DFT results

Crystal; Space group; System; Method; Remark; Result
orthorhombic ordered SnSb1.5As1.5; Fmm2, #42; -; BEEF-vdW; doubtful: the cell and its end members may not have kept one structure; energy of mixing ΔE_mix (reference states: SnSb3 and SnAs3, both in space group Pmm2) -16.74 meV/atom
tetragonal Zn3BeS4; I-42m, #121; -; r²SCAN+D3(BJ); -; hole effective mass mh* harmonically averaged over directions 0.449 m_e
orthorhombic V3C2N; Immm, #71; +1.5% biaxial (001) strain at constant perpendicular cell length; GFN1-xTB (tight binding); -; "E_strained − E_unstrained 7.272 meV/atom; average of the two in-plane principal stresses (tension taken as positive) 6.651 GPa"
tetragonal ordered AlP0.5As0.5; P-4m2, #115; at 8 GPa; DFT-PBEsol; without LO-TO splitting; highest phonon wavenumber at q = 0 (without LO–TO splitting) 466 1/cm
tetragonal ZnAu2SiSe4; I-4, #82; -; MACE-MPA-0 (machine-learned potential); without LO-TO splitting; highest phonon wavenumber at q = 0 (without LO–TO splitting) 340 1/cm
tetragonal Zn5LaP; P4/mmm, #123; -; PET-OMat-S (machine-learned potential); without LO-TO splitting; highest phonon wavenumber at q = 0 (without LO–TO splitting) 189 1/cm
rhombohedral AuYS2; R-3m, #166; -; PET-OMAD-S (machine-learned potential); -; heat of formation -1.28 eV atom⁻¹
ZnRh2In; Fm-3m; -; vdW-DF-cx; without LO-TO splitting; highest phonon wavenumber at q = 0 (without LO–TO splitting) 214 1/cm